| Crystal | System | Functional | Remark | Result |
|---|---|---|---|---|
| amorphous ternary oxide containing indium and zinc in a mole ratio of 1 to 1 | O atom (neighbours Zn at 1.96 Å (which has 4 O), In at 2.03 Å (5 O), In at 2.13 Å (5 O); 2.53 Å from the defect) at an O vacancy (charge +2; the missing O was bonded to 4 In; nearest metals In at 2.1 Å, In at 2.3 Å, In at 2.6 Å, In at 2.7 Å and Zn at 3.0 Å) | r2SCAN meta-GGA | such values missed their lab check; a learned potential made the glass; includes a lasting rearrangement of the glass | ¹⁷O quadrupolar coupling constant C_Q 5.29 MHz; asymmetry parameter of the nuclear quadrupole interaction 0.12 |
| the reaction Rh(cyclo[C(CHCH3)CHCHCHCH])* → Rh* + cyclo[C(CHCH3)CHCHCHCH]* on Rh(211) | - | harmonic transition-state theory on optB88-vdW//rev-vdW-DF2 | the same calculation in rev-vdW-DF2 missed its lab check on barriers; close to its periodic image, so may depend on the cell's size | log10 k_fwd (s⁻¹) at 200 °C 8.3; log10 k_fwd (s⁻¹) at 300 °C 9.1; log10 k_fwd (s⁻¹) at 400 °C 9.7; common logarithm of the rate constant of the back reaction in s⁻¹ per site, at 300 °C and unit coverages 9.4 |